compound & symmetry & method & remark & result \\
\hline
HfZr2S3Se3 & P3m1 & MACE-MPA-0+D3(BJ) (machine-learned potential) & without LO-TO splitting & highest zone-center phonon 309 cm⁻¹ \\
Ba2GeRh2Si5 & Amm2, #38 & BEEF-vdW & - & density of states within about 0.4 eV of the Fermi level 0.418 states/eV per atom; energy of mixing from BaRhGe3 and BaRhSi3 in the I4mm structure -5.023 meV/atom \\
Rh2CuSi & P4/mmm & r2SCAN meta-GGA & - & resistivity from phonons at 300 K (in the basal plane) 7.014 μΩ cm; resistivity from phonons at 300 K (along c) 9.784 μΩ cm; electron-phonon coupling constant λ 0.177; electrons' mean free path at 300 K 18.58 nm \\
ScPt7 & Fm-3m & DFT (PBEsol) & - & phonon-limited resistivity at 300 K 11.7 μΩ cm \\